Computed values

BaYGe4N7 [P63mc] (at 300 K) was studied in DFT (r2SCAN), where its frequency below which phonons contribute 50% of κL in 100 nm grains equals 104 cm⁻¹ and its frequency below which phonons contribute 90% of κL in 100 nm grains equals 276 cm⁻¹.